Calculated properties

Mg2Y3Li in P4/mmm by r2SCAN => formation energy from the elements -0.04 eV per atom
Ba2Sn3O8 in C2/m by vdW-DF-cx => formation energy from the elements -2.29 eV per atom
ScZrAl4 in F-43m by PET-OMat-S (machine-learned potential) => formation energy from the elements -0.52 eV per atom
Co3In2Ge2 in Immm by r²SCAN+rVV10 => formation energy from the elements 0.09 eV per atom
SnGe3O8 in P2/m by PBEsol => formation energy from the elements -1.71 eV per atom
Y4NO3 in Pm-3m by optB86b-vdW => formation energy from the elements -2.86 eV per atom
gadolinium orthogallate in R-3c by MACE-MPA-0 (machine-learned potential) => formation energy from the elements -2.77 eV per atom
Ti3Mo2Zn in P4/mmm by r2SCAN => formation energy from the elements -0.14 eV per atom
Sn3Te2Se in P-3m1 by RPA@r²SCAN (remark: doubtful: it includes the strain energy of another functional's geometry) => formation energy from the elements -0.30 eV per atom
ZrNbMoP3 in R3 by HSE06 => formation energy from the elements -1.09 eV per atom
Hf4InAl in P-6m2 by RPA@r²SCAN => formation energy from the elements -0.17 eV per atom
Ca2MgY3Te3Se3 in Cm by MACE-MPA-0 (machine-learned potential) => formation energy from the elements -1.53 eV per atom